Ga migration in the +1 charge state along the O-Si⁴⁺-O path at the Si(110)/SiO2 interface (model E, around site 30, Si-O-Si angles 169° and 150°) was studied in HSE06 (VASP, on relaxed structures, arrangements: 3, fock grid: Normal, force limit: 0.015), where its formation energy (references: atom in bulk crystalline Si, host with the same charge) equals 2.21 eV.
Within HSE06 (CP2K, on a learned potential's structure, auxiliary basis: admm-tz2p), boron diffusion along the Si²⁺–O–Si⁴⁺ bridge (across site 27, ∠Si–O–Si = 161°) in Si(001)/SiO2 interface model A with a net charge of +1 is found to have a formation energy (references: atom in bulk crystalline Si, host with the same charge) of 1.42 eV.